Computed values

formula, symmetry, system, method, remark, result
α-quartz SiO₂, "P3₂21, #154", "osmium at the silicon position (Os_{Si}), charge -1, spin 3/2, about C2 symmetry, nucleus: O with 2 Si at 1.61 Å, 4.44 Å from the atom with the most spin, mean of 2 alike", HSE06, -, isotropic hyperfine parameter a for ¹⁷O -0.27 MHz; anisotropic ¹⁷O hyperfine coupling constant b (A∥ = a + 2b) -0.15 MHz; e²qQ/h for ¹⁷O -5.49 MHz; asymmetry parameter η 0.21; spin density integrated over the atom's Voronoi cell 0.002 electrons; integrated p spin density inside the atomic PAW sphere 0.001 electrons
m-HfO₂, -, "vanadium at the hafnium position, charge -2, spin 3/2, about C1 symmetry, nucleus: O with 2 Hf at 1.98 to 2.06 Å and 1 V at 2.15 Å, 2.15 Å from the atom with the most spin", r²SCAN on HSE06 geometries, in a test radical the isotropic part was over 25% off the all-electron value, isotropic hyperfine parameter a for ¹⁷O 1.12 MHz; anisotropic ¹⁷O hyperfine coupling constant b (A∥ = a + 2b) -0.22 MHz
tetragonal SrTiO₃, -, "tungsten at the titanium position (W_{Ti}), charge +1, spin 1/2, about C1 symmetry, nucleus: O with 1 W at 1.94 Å, 1 Ti at 2.01 Å and 2 Sr at 2.72 to 2.74 Å, 1.94 Å from the atom with the most spin", HSE06, some of the distortion may be the host's own, isotropic hyperfine parameter a for ¹⁷O 2.79 MHz; anisotropic ¹⁷O hyperfine coupling constant b (A∥ = a + 2b) -3.65 MHz; e²qQ/h for ¹⁷O -1.54 MHz; asymmetry parameter η 0.25; spin density integrated over the atom's Voronoi cell 0.034 electrons; integrated p spin density inside the atomic PAW sphere 0.006 electrons
HfZrO₄, "Pc, #7", "strontium at the hafnium position adjacent to tungsten at the hafnium position (Sr_{Hf}–W_{Hf}), polar orthorhombic phase, Hf and Zr in alternate (001) planes, charge -2, spin 1, about C1 symmetry, nucleus: O with 1 Zr at 1.97 Å, 1 W at 2.00 Å and 1 Sr at 2.26 Å, 2.0 Å from the atom with the most spin", DD-PBE0 on HSE06 geometries, -, isotropic hyperfine parameter a for ¹⁷O -0.34 MHz; anisotropic ¹⁷O hyperfine coupling constant b (A∥ = a + 2b) -2.85 MHz; e²qQ/h for ¹⁷O -2.75 MHz; spin density integrated over the atom's Voronoi cell 0.085 electrons
alpha-quartz GeO2, P3121, "Y on Ge's site next to Y on Ge's site, charge -1, spin 1/2, about C1 symmetry, nucleus: O with 2 Ge at 1.73 to 1.80 Å, 2.53 Å from the atom with the most spin", DD-PBE0 on HSE06 geometries, this charge is never the stable one, isotropic hyperfine parameter a for ¹⁷O 3.31 MHz; anisotropic ¹⁷O hyperfine coupling constant b (A∥ = a + 2b) -7.90 MHz; e²qQ/h for ¹⁷O -7.48 MHz; spin density integrated over the atom's Voronoi cell 0.038 electrons
corundum (Al₂O₃), -, "gallium at the aluminum position adjacent to yttrium at the aluminum position (Ga_{Al}–Y_{Al}), charge -1, spin 1/2, about C1 symmetry, nucleus: O with 3 Al at 1.82 to 2.01 Å, 2.27 Å from the atom with the most spin", HSE06, this charge is never the stable one, isotropic hyperfine parameter a for ¹⁷O -78.9 MHz; anisotropic ¹⁷O hyperfine coupling constant b (A∥ = a + 2b) -8.57 MHz; e²qQ/h for ¹⁷O 2.20 MHz; asymmetry parameter η 0.74; spin density integrated over the atom's Voronoi cell 0.063 electrons; integrated s spin density inside the atomic PAW sphere 0.009 electrons
monoclinic ZrO₂, "P2₁/c, #14", "chlorine at the oxygen position adjacent to strontium at the zirconium position (Cl_{O}–Sr_{Zr}), charge -2, spin 1/2, on the O site with 3 Zr at a mean 2.09 Å, about C1 symmetry, nucleus: O with 4 Zr at 2.14 to 2.30 Å, 3.75 Å from the atom with the most spin", HSE06, -, isotropic hyperfine parameter a for ¹⁷O -0.78 MHz; anisotropic ¹⁷O hyperfine coupling constant b (A∥ = a + 2b) -2.21 MHz; e²qQ/h for ¹⁷O -0.47 MHz; asymmetry parameter η 0.55; spin density integrated over the atom's Voronoi cell 0.022 electrons; integrated p spin density inside the atomic PAW sphere 0.008 electrons
hafnon (HfSiO₄), -, "phosphorus at the silicon position adjacent to titanium at the hafnium position (P_{Si}–Ti_{Hf}), charge -3, spin 1, about C1 symmetry, nucleus: O with 1 Si at 1.60 Å, 1 Ti at 2.10 Å and 1 Hf at 2.13 Å, 2.1 Å from the atom with the most spin", DD-PBE0 on HSE06 geometries, -, isotropic hyperfine parameter a for ¹⁷O 5.12 MHz; anisotropic ¹⁷O hyperfine coupling constant b (A∥ = a + 2b) -0.19 MHz; e²qQ/h for ¹⁷O -2.76 MHz; spin density integrated over the atom's Voronoi cell 0.043 electrons
C-type Y₂O₃, -, "bismuth at the yttrium position (Bi_{Y}), charge -1, spin 1/2, on the Y site with 6 O at a mean 2.28 Å, about C3 symmetry, nucleus: O with 3 Y at 2.19 to 2.28 Å, 2.61 Å from the atom with the most spin, mean of 3 alike", HSE06, this charge is never the stable one, isotropic hyperfine parameter a for ¹⁷O -31.2 MHz; anisotropic ¹⁷O hyperfine coupling constant b (A∥ = a + 2b) -5.43 MHz; e²qQ/h for ¹⁷O -1.85 MHz; asymmetry parameter η 0.22; spin density integrated over the atom's Voronoi cell 0.049 electrons; integrated s spin density inside the atomic PAW sphere 0.004 electrons
MgO, Fm-3m, "Na on Mg's site next to Ti on Mg's site, charge -1, spin 1, about C2v symmetry, nucleus: O with 6 Mg at 2.10 to 2.11 Å, 4.69 Å from the atom with the most spin, mean of 4 alike", HSE06, -, isotropic hyperfine parameter a for ¹⁷O -0.38 MHz; anisotropic ¹⁷O hyperfine coupling constant b (A∥ = a + 2b) -0.13 MHz; e²qQ/h for ¹⁷O 0.05 MHz; spin density integrated over the atom's Voronoi cell 0.001 electrons
rutile TiO2, P42/mnm, "Ga on Ti's site next to interstitial H, charge -1, spin 1/2, about C1 symmetry, nucleus: O with 3 Ti at 1.89 to 2.04 Å, 2.04 Å from the atom with the most spin", PBEsol on HSE06 geometries, -, isotropic hyperfine parameter a for ¹⁷O 3.45 MHz; anisotropic ¹⁷O hyperfine coupling constant b (A∥ = a + 2b) -1.61 MHz; e²qQ/h for ¹⁷O 0.98 MHz; spin density integrated over the atom's Voronoi cell 0.010 electrons